First-principles data

formula  case  theory  remark  result
unsupported (100) nanosheet comprising 6 cationic layers of orthorhombic Pca21-ZrO2  polar axis c, 1×2 cell, bare, doped with 1 Nb for Zr and 1 N for O per 51 Å² cell, dopants in the outermost cation layer  LDA on r2SCAN+rVV10 geometries  the same calculation in r2SCAN+rVV10 missed its lab check; the doped film is only metastable with the dopants in the middle  E_seg, energy with the dopant at the segregated site minus that with it at the film center -0.708 eV per Nb
H-precovered (17.6 atoms/nm²), Si-terminated C54-TiSi2(111) with adsorbed Ti(CH3)Cl3  1.36 nm² cell  optB88-vdW//rev-vdW-DF2  the layer has a lower arrangement that the search missed; the search may have missed a lower arrangement of the layer; may include a further rebuilding of the surface; a rough estimate, and no saddle; the path's top lies elsewhere  molecular penetration barrier of the covering layer, gas-phase reference 0.09 eV